DFT results

DFT-PBEsol predicts that As<sub>2</sub>GaIn<sub>4</sub>P<sub>3</sub> [R3m, rhombohedral] has a heat of formation of -0.2 eV per atom.

DFT (LDA) gives In4Sb3As [P-43m] (remark: doubtful: it includes the strain energy of another functional's geometry) a heat of formation of -0.1 eV per atom.

DFT-PBE predicts that cubic Cs<sub>2</sub>I<sub>6</sub>Zr (remark: doubtful: it includes the strain energy of another functional's geometry) has a heat of formation of -1.5 eV per atom.

optB86b-vdW gives PtPdGeSi [Pmn21] (remark: doubtful: it includes the strain energy of another functional's geometry) a heat of formation of -0.5 eV per atom.

PBE+D3(BJ) predicts that an atomically thin sheet of SbSe<sub>4</sub>Ta [Cm, monoclinic] (1-layer slab) has a heat of formation of -0.3 eV per atom.

DFT-PBEsol gives Mg<sub>2</sub>O<sub>5</sub>SiZn [Cmme, orthorhombic] (remark: doubtful: it includes the strain energy of another functional's geometry) a heat of formation of -2.5 eV per atom.

DFT (r2SCAN) gives AsKSn [P6<sub>3</sub>mc, hexagonal] a heat of formation of -0.5 eV per atom.

DFT-PBEsol gives Ge<sub>6</sub>Pb<sub>3</sub>Si<sub>8</sub>Sn<sub>3</sub> [Pm, monoclinic] (remark: doubtful: it includes the strain energy of another functional's geometry) a heat of formation of 0.2 eV per atom.

WC predicts that Ag2TlInI4 [I422] has a heat of formation of -0.5 eV per atom.

PET-OMAD-S+D3(BJ) (machine-learned potential) gives InSbSeTe<sub>2</sub> [R3m, rhombohedral] a heat of formation of -0.2 eV per atom.

DFT-PBEsol gives an atomically thin sheet of O<sub>6</sub>Pb<sub>2</sub>SSe a heat of formation of -1.1 eV per atom.

PBE+D3(BJ) gives an atomically thin sheet of Bi<sub>2</sub>Te<sub>3</sub> [R-3m, rhombohedral] (1-layer slab) a heat of formation of -0.1 eV per atom.

DFT (r2SCAN) gives an atomically thin sheet of GeP (remark: doubtful: it includes the strain energy of another functional's geometry) a heat of formation of 0.0 eV per atom.

PET-MAD-S 1.6 (machine-learned potential) gives AuCuSn2 [P-3m1] a heat of formation of -0.1 eV per atom.

PET-OMAD-S (machine-learned potential) gives ScTiCN [R3m] a heat of formation of -1.4 eV per atom.

PBE+D3(BJ) gives Mo<sub>2</sub>S<sub>3</sub>Se<sub>3</sub>W [Cm, monoclinic] a heat of formation of -0.8 eV per atom.